Compound  Space group  System  Method  EA [eV]
(100)-oriented tetragonal BaZnAsF surface  P4/nmm  slab thickness = 8.4 Å  PBE+D3(BJ)  2.6
GaAlInP3  P3m1  (11-20) surface, 4.0 Å film  GGA-PBE  3.7